DFT results

aniline adsorbed on bare amorphous Al2O3, not dissociated, surface concentration 0.90E14 cm-2 by ωB97M-V//r²SCAN+rVV10 (remark: not checked against measurements; one small patch, and a learned potential made the glass) => adsorption energy (negative if bound) -1.88 eV
H₂O(ads) on Br-precovered Mo(321) with an Br areal density of 6.3 × 10^14 cm⁻², periodic surface cell of 1.11 square nanometres by r²SCAN+rVV10//rev-vdW-DF2 (remark: the same calculation in rev-vdW-DF2 missed its lab check on clean surfaces) => adsorption energy (negative if bound) -0.74 eV, change in adsorption energy from the clean surface (positive if weaker) 0.24 eV
SiH3OC(CF3)(CHC(CF3)(O)) adsorbed on Rh(100) by rev-vdW-DF2 (remark: this method missed its lab check; some starts fell apart, so it may be short-lived) => adsorption energy (negative if bound) -2.70 eV, formation energy (against H2O(g), CH4(g), SiH4(g), HF(g) and H2(g)) 6.82 eV
MoCl₅ adsorbed on (112)-oriented, Si-terminated tetragonal MoSi₂ after prior adsorption of 4.8 Cl atoms/nm², periodic surface cell of 1.24 square nanometres by rev-vdW-DF2 (remark: this method missed its lab check on clean surfaces; the surface itself rearranges; the layer rearranges into a higher form than its reference, and a lower one may exist; it may split as it lands) => adsorption energy (negative if bound) -1.31 eV
CH₄ adsorbed on the (100) facet of NiAl with Al as the terminating layer by RPBE//rev-vdW-DF2 (remark: the same calculation in rev-vdW-DF2 missed its lab check) => adsorption energy (negative if bound) 0.04 eV
SiMe2(NMe2)2 adsorbed on 4H-SiC(0001), with one H on each top Si atom, not dissociated, surface concentration 1.02E14 cm-2 by RPBE-D3//r²SCAN+rVV10 (remark: not checked against measurements) => adsorption energy (negative if bound) -0.45 eV
SiH(NMe2)3 adsorbed on fluorinated bixbyite Y2O3(111), with 3.1 bridging F per nm², coverage 0.52 per nm², intact by ωB97M-V//r²SCAN+rVV10 (remark: not checked against measurements) => adsorption energy (negative if bound) -1.48 eV
CoCp2 adsorbed on bare In0.5Ga0.5As(110), not dissociated, surface concentration 0.69E14 cm-2 by r²SCAN+rVV10 (remark: this method missed its lab check; the alloy is an ordered stand-in) => adsorption energy (negative if bound) -1.05 eV
O₂ on a GaAs(100)-(2×2) surface terminated by As-S heterodimers, not dissociated, surface concentration 0.78E14 cm-2 by r²SCAN+rVV10 (remark: not checked against measurements; at best metastable, as a reacted form is lower in r2SCAN+rVV10; a bond of the surface opens) => adsorption energy (negative if bound) -1.13 eV
CoCp2 adsorbed on Co/Si-terminated CoSi(100) precovered with 10.2 H per nm², periodic surface cell of 1.56 square nanometres by r²SCAN+rVV10//rev-vdW-DF2 (remark: the same calculation in rev-vdW-DF2 missed its lab check on clean surfaces; the energy of spin polarization is rev-vdW-DF2's; includes a transfer of charge that depends on the cell, and is probably overstated; the slab's lower magnetic state isn't used) => adsorption energy (negative if bound) -1.16 eV
Cl on TaSi₂(101̄2), Si-terminated and precovered with 5.2 Cl adatoms/nm², periodic surface cell of 1.53 square nanometres by rev-vdW-DF2 (remark: this method missed its lab check on clean surfaces) => adsorption energy (negative if bound) -3.54 eV, change in adsorption energy from the clean surface (positive if weaker) 0.08 eV
dicobalt hexacarbonyl tert-butylacetylene adsorbed on GaN(0001), with NH2 on three in four of the top Ga atoms and NH3 on the rest, not dissociated, surface concentration 0.95E14 cm-2 by RPBE-D3//r²SCAN+rVV10 (remark: not checked against measurements; the slab has an unscreened polarization field) => adsorption energy (negative if bound) -0.85 eV
WCl₅(ads) on Si₀.₅Ge₀.₅(100)-(2×1)-Cl, with two Cl per dimer, one on each atom, not dissociated, surface concentration 0.82E14 cm-2 by r²SCAN+rVV10 (remark: not checked against measurements; one random arrangement of the alloy) => adsorption energy (negative if bound) -0.40 eV
acetic acid adsorbed on Pt(111), with a quarter layer of O in fcc hollows (2×2), not dissociated, surface concentration 0.94E14 cm-2 by vdW-DF2 (remark: not checked against measurements; at best metastable, as a reacted form is lower in r2SCAN+rVV10) => adsorption energy (negative if bound) -0.57 eV
chd adsorbed on Ir(111) precovered with 1.9 hfac per nm², 1.61 nm² cell, chd: 1,3-cyclohexadiene, hfac: hexafluoroacetylacetonate by RPBE//rev-vdW-DF2 (remark: the same calculation in rev-vdW-DF2 missed its lab check on clean surfaces) => adsorption energy (negative if bound) -0.09 eV
atomic F adsorbed on Al-terminated RuAl(100) precovered with 14.9 F per nm², 1.07 nm² cell by optB88-vdW//rev-vdW-DF2 (remark: the same calculation in rev-vdW-DF2 missed its lab check on clean surfaces; the surface itself rearranges; the layer rearranges into a higher form than its reference, and a lower one may exist) => adsorption energy (negative if bound) -4.84 eV, change in adsorption energy from the clean surface (positive if weaker) 1.13 eV
ClF3 adsorbed on hydroxylated monoclinic HfO2(001), with 7.6 bridging OH per nm², coverage 0.95 per nm², intact by RPBE-D3//r²SCAN+rVV10 (remark: not checked against measurements; partly dissociated, with a bond stretched by over 18%; at best metastable, as a reacted form is lower in r2SCAN+rVV10) => adsorption energy (negative if bound) -0.93 eV
TMSCl on clean GaSb(110), not dissociated, surface concentration 0.63E14 cm-2 by HSE06-D3//r²SCAN+rVV10 (remark: the same calculation in r2SCAN+rVV10 missed its lab check) => adsorption energy (negative if bound) -0.76 eV
SiCl₄ adsorbed on (112)-oriented, Si-terminated tetragonal WSi₂ after prior adsorption of 14.5 F atoms/nm², periodic surface cell of 1.24 square nanometres by optB88-vdW//rev-vdW-DF2 (remark: the same calculation in rev-vdW-DF2 missed its lab check on clean surfaces; the surface itself rearranges; the layer rearranges into a lower form than its reference; the layer has a lower arrangement that the search missed; may include a further rebuilding of the surface) => adsorption energy (negative if bound) -0.52 eV, change in adsorption energy from the clean surface (positive if weaker) -0.01 eV
iPrOH adsorbed on hydroxylated bixbyite In2O3(111), with 3.4 bridging OH per nm², not dissociated, surface concentration 0.56E14 cm-2 by ωB97M-V//r²SCAN+rVV10 (remark: not checked against measurements) => adsorption energy (negative if bound) -1.28 eV
HI adsorbate on the silicon-terminated (111) face of NiSi₂ already covered by 15.6 additional silicon atoms per square nanometer, periodic surface cell of 1.15 square nanometres by RPBE//rev-vdW-DF2 (remark: the same calculation in rev-vdW-DF2 missed its lab check on clean surfaces; an adsorbed state may be short-lived) => adsorption energy (negative if bound) 0.10 eV, change in adsorption energy from the clean surface (positive if weaker) 0.03 eV
Sc(Me-amd)Cp2 adsorbed on Al/Sc-terminated Al3Sc(111) precovered with 15.3 Al per nm², 2.03 nm² cell, Me-amd: N,N'-dimethylacetamidinate by r²SCAN+rVV10//rev-vdW-DF2 (remark: the same calculation in rev-vdW-DF2 missed its lab check on clean surfaces; the surface itself rearranges; the layer rearranges into a higher form than its reference, and a lower one may exist) => adsorption energy (negative if bound) -0.81 eV
aniline adsorbed on β-Si3N4(0001) with 6.0 Si-H and 6.0 NH per nm², coverage 0.67 per nm², intact by rev-vdW-DF2//r²SCAN+rVV10 (remark: not checked against measurements) => adsorption energy (negative if bound) -0.60 eV
Zr(N(CH3)2)4 adsorbed on Al-terminated D023-ZrAl3(110) by rev-vdW-DF2 (remark: this method missed its lab check) => adsorption energy (negative if bound) -2.56 eV, formation energy (against Zr(s), CH4(g), NH3(g) and H2(g)) 3.31 eV